Computed values

According to r²SCAN+rVV10, substitutional germanium on the tin site in SnTe (stannous telluride) (Pnma, No. 62) (1 in 16) has a lattice constant a of 12.19 Å, a lattice constant b of 4.390 Å, a lattice constant c of 4.787 Å, a mean distance from the doped site to its 3 nearest neighbours of 2.780 Å and a change in volume per atom of -0.758 %.
According to GAM, Te substituting for As (site 2 of 3) in Ga4Al2PAs5 (R3) (1 in 20) (remark: doubtful: it includes the strain energy of another functional's geometry) has a substitution energy of 0.95 eV.
At the HSE06 level, Y5Ga3Ge (Cm) shows a calculated band gap of 0.00 eV.
At the PBEsol+DMFT level, L12-ordered CrPt3 shows a largest lasting moment of a d shell in the paramagnet of 3.506 μB and a largest instantaneous moment of a d shell of 3.754 μB.
At the PBEsol level, substitutional gold on the silicon site in B20 nickel monosilicide (P213, No. 198) (1 in 16) shows a substitution energy of -0.11 eV.
At the HSE06 level, substitutional antimony on the germanium site (site 3 of 5) in Ge5Si2C (Pm, No. 6) (1 in 20) shows a density of states within about 0.4 eV of the Fermi level of 0.069 states/eV per atom.
According to v2-sregTM, a thin film exposing the (010) face of La3In2 (about 7 Å thick, with Al for the outermost In) has a density of states within about 0.2 eV of the Fermi level of 1.188 states/eV per atom.
According to LDA, Mn4AlZn3 (Im-3m, No. 229) has a magnetic moment of 1.24 μB/atom.